Calculated properties

gaseous Ru(CO)3(py)⁺, doublet, cation of: tricarbonyl(pyridine)ruthenium
functional: ωB97X-D3(BJ)
ZPE correction: 3.193 eV

aqueous oxidation of the Si-Si bond of Si(OH)3-SiH3 (a cluster model of silicon) by H2O2 with F⁻, multi-step oxidation pathway, 3 extra explicit waters, 1 mol L⁻¹ pre-associated etchant
functional: LC-ωPBE-D3(BJ)/SMD//B3LYP-D4
remark: this method missed its lab check
Gibbs free energy of the reactant complex relative to the separated reactants at 25 °C: 6.4 kJ mol⁻¹
first transition-state Gibbs energy referenced to infinitely separated reactants (silicon–oxygen bond formation and 2 hydrogen transfers, 25 °C): 63.1 kJ mol⁻¹
ΔG(separated reactants → intermediate adduct) at 25 °C: 58.0 kJ mol⁻¹
Gibbs free energy of TS2 (Si–O formation, Si–Si and O–O cleavage, H transfer) relative to the separated reactants at 25 °C: 103.8 kJ mol⁻¹
relative Gibbs energy of the post-reaction complex (25 °C, separated reactants as zero): -530.2 kJ mol⁻¹

amorphous In-Ga-Zn-O (In:Ga:Zn = 4:1:1), Zn atom (bonded to 4 O; 3.20 Å from the defect) at interstitial H (charge -1; as a hydroxyl; nearest metals Zn at 2.2 Å, In at 2.4 Å, In at 2.6 Å, Ga at 2.7 Å and Zn at 3.2 Å)
functional: DFT (r2SCAN)
remark: such values missed their lab check; a learned potential made the glass; the structure isn't a minimum in HSE06; metals trap two of the electrons, and in HSE06 such forms are almost never as stable as charge +1; includes a lasting rearrangement of the glass
⁶⁷Zn quadrupolar coupling constant C_Q: 26.6 MHz
EFG tensor asymmetry: 0.43

gas-phase protolysis Mo(CH2CHCH2)Cp(CO)2 + N2H4 → Mo(NH2NH)Cp(CO)2 + CH3CHCH2
functional: PW6B95-D3(BJ)//ωB97X-D3(BJ)
remark: the same calculation in ωB97M-V missed its lab check on activation energies
activation enthalpy ΔH‡ at 298 K for the singlet pathway from isolated reactants: 109.8 kJ mol⁻¹

clean Ru(0001) surface, full inhibitor layer of trimethoxy(propyl)silane (bound by Si(nPr)(OMe)3 → SiC6H15O3* + ½ H2), 1.9 molecules per nm² in a 1.57 nm² surface cell
functional: rev-vdW-DF2//r2SCAN+rVV10
remark: r2SCAN+rVV10 missed its lab check on layers' densities and losses
mean per-molecule reaction energy (ΔE): -1.05 eV
reaction energy for reinstating the most weakly bound molecule in the layer: -0.77 eV

the Σ11 (113)[1-10] symmetric tilt grain boundary in rock-salt ZrN
functional: DFT (r2SCAN)
site-to-nucleus distance of the largest interstitial site: 2.32 Å

transition state in the aqueous oxidation of the Ge-H bond of GeH(GeH3)2-H (a cluster model of germanium) by HO2⁻, 3 further explicit waters, etchant at 1 mol/L, one-step oxidation; at this point: Ge-O forms, H-O forms, Ge-H breaks and O-O breaks
functional: B3LYP-D4/C-PCM
length of the Ge–H bond to the leaving group: 1.661 Å
modulus of the imaginary frequency ω_i: 743 cm⁻¹
bond-forming Ge–O distance: 2.882 Å
bond angle between the attacking and departing groups: 10 °

gaseous RuBr2(CO)4, name: dibromotetracarbonylruthenium
functional: ωB97X-D3(BJ)
ZPE correction: 0.994 eV

bare Cu(111), reaction C2H3O2* → C2H3O* + O* at a full inhibitor layer of acetic acid (bound by AcOH → C2H3O2* + ½ H2; 6.7 per nm²), 1.48 nm² cell
functional: optB88-vdW//r2SCAN+rVV10
remark: r2SCAN+rVV10 missed its lab check on layers' densities and losses
kinetic barrier: 2.38 eV

InGaZnO4 in a low-density amorphous state at 5.24 g/cm³, In atom (neighbours O at 2.10, 2.14, 2.16, 2.18 and 2.18 Å; nearest metal Ga at 3.36 Å; 3.1 Å from the defect) at interstitial H (charge 0; as H on metal; nearest metals In at 2.3 Å, Ga at 3.1 Å, In at 3.1 Å, Zn at 3.2 Å and In at 3.2 Å)
functional: LAK on r2SCAN geometries
remark: a learned potential made the glass; the isotropic part lacks core polarization; this form is never the stable one in HSE06
¹¹⁵In isotropic hyperfine coupling constant: -51.6 MHz
smallest-magnitude principal value of the ¹¹⁵In hyperfine tensor: -50.1 MHz
intermediate-magnitude principal value of the ¹¹⁵In hyperfine tensor: -52.1 MHz
¹¹⁵In hyperfine interaction along the principal axis of strongest coupling: -52.6 MHz

reaction Ta((CH3)3CNH)(NH3)* → Ta((CH3)3CNH2)(NH2)* on N-terminated ε-TaN(10-11)
functional: optB88-vdW//rev-vdW-DF2
remark: the same calculation in rev-vdW-DF2 missed its lab check
activation energy (E_a) relative to the adsorbed reactant state: 1.08 eV

the reaction Ta(CH2)* → Ta* + CH2* on Si-terminated TaSi2(10-12)
functional: harmonic transition-state theory on optB88-vdW//rev-vdW-DF2
remark: the same calculation in rev-vdW-DF2 missed its lab check on barriers; the barrier may be too low, as DFT didn't follow the whole path
log10(k_f/s⁻¹) at 200 °C: 2.2
log10(k_f/s⁻¹) at 300 °C: 4.0
log10(k_f/s⁻¹) at 400 °C: 5.3

hydroxylated (101) surface of α-cristobalite SiO2, 4.9 OH nm⁻², all single silanols, reaction Hf-O-H* + Hf(NMe2)4 → Hf-O-Hf(NMe2)3* + HNMe2 (next cycle's ligand exchange; following O-H* + HfCl4 → O-HfCl3* + HCl and then O-HfCl3* + H2O → O-HfCl2(OH)* + HCl and then O-HfCl2(OH)* + H2O → O-HfCl(OH)2* + HCl and then O-HfCl(OH)2* + H2O → O-Hf(OH)3* + HCl; the grafted Hf is bonded to one O and one OH of the surface), surface supercell of 1.63 nm²
functional: r2SCAN+rVV10
remark: not checked against measurements; other bonds change too
ΔE_rxn from the separated reactants to the separated products: -1.59 eV
reaction energy from separated reactants to adsorbed products, before desorption: -3.02 eV
E_des of the gaseous product: 1.43 eV

Al on the Ti sublattice at the (113) twin in C54 TiSi2, 2.79 nm⁻² solute, setting a < b < c
functional: LAK + Landauer transport
remark: the same calculation in r2SCAN missed its lab check on pure metals' clean boundaries; may not be converged
segregation-induced change in GB specific resistance: 0.38 fΩ m²
area-normalized resistance: 2.04 fΩ m²
1 − T̄ (T̄ = mean electron transmission probability): 55.2 %
areal Landauer conductance: 0.2708 ×10¹⁵ S/m²

SiF* → F* + Si* on the Si-terminated (110) surface of Mo5Si3
functional: optB88-vdW//rev-vdW-DF2
remark: not checked against measurements
reaction energy E_rxn, non-interacting separate adsorbates: 0.55 eV

alpha-aluminum oxide, C(O)-N(O) associate, charge +1, spin 1, about C1 symmetry, nucleus: Al with 4 O at 1.75 to 2.18 Å, 1 N at 1.90 Å and 1 C at 2.02 Å, 2.02 Å from the atom with the most spin
functional: DD-PBE0 on HSE06 geometries
remark: the ground state is unsure; the sign means little, as η is near 1
quadrupole coupling constant C_Q(²⁷Al): -8.99 MHz

cubic boron nitride, v(B)-v(N) associate, charge +2, spin 1, about C3v symmetry, nucleus: B with 4 N at 1.53 to 1.58 Å, 1.53 Å from the atom with the most spin, mean of 3 alike
functional: PBEsol on HSE06 geometries
a_iso(¹¹B): -5.91 MHz
¹¹B anisotropic hyperfine constant b (A∥ = a + 2b): 0.99 MHz
local spin population from Voronoi analysis: -0.002 electrons

gas-phase dissociative ionization e⁻ + GaCl(OiPr) → Ga(OiPr) + Cl⁺ + 2 e⁻
functional: PBE0-D3(BJ)//ωB97X-D3(BJ)
remark: not checked against measurements
thermochemical threshold at 0 K: 15.22 eV

iridium (space group Fm-3m), free-standing 0.67 nm thick (111) film, 3 atomic planes, ordered array of 7.8 O adatoms per nm² on the upper surface
functional: RPBE on rescaled r2SCAN geometries
remark: functionals differ widely on its moments
density of states at the Fermi energy per conductor atom: 1.47 states/(eV atom)

C_1 on W(100)
functional: DFT (PBEsol)
remark: not checked against measurements
atomic adsorption energy with respect to the isolated atom (negative means binding): -9.766 eV

dissociation of InCl2(AsH3)⁻ into InCl(AsH3)⁻ and Cl in the gas phase
functional: ωB97M-V//ωB97X-D3(BJ)
remark: not checked against measurements
fragmentation energy at 0 K: 4.79 eV

niobium disilicide (space group P6222), point defect Ge(Nb)
functional: r2SCAN + defect scattering theory
remark: not checked against measurements
orientationally averaged specific residual resistivity (dilute limit): 65.2 μΩ cm per at.%
a-axis residual resistivity per atomic percent in the dilute limit: 80.8 μΩ cm per at.%
Δρ_0,c per at.% in the dilute limit: 33.9 μΩ cm per at.%

defect-free O site near the all-amorphous interface of SiO2 on InGaZnO4, 1.2 Å into the amorphous InGaZnO4 from interface 2, total charge +1, reaction: O-H → H on another O, sought towards the channel's middle
functional: r2SCAN + transition-state theory with a kT/h prefactor
remark: one path at one site in one model; not checked against measurements
common logarithm of the zero-point-corrected back-reaction rate in s⁻¹ at 125 °C: 10.6
common logarithm of the zero-point-corrected back-reaction rate in s⁻¹ at 400 °C: 11.8

diamond cubic Si (space group Fd-3m), interstitial Fe next to interstitial H, charge +2, spin 3/2, about Cs symmetry, nucleus: Si with 4 Si at 2.34 to 2.36 Å, 4.79 Å from the atom with the most spin, mean of 2 alike
functional: PBEsol on HSE06 geometries
local spin population from Voronoi analysis: 0.015 electrons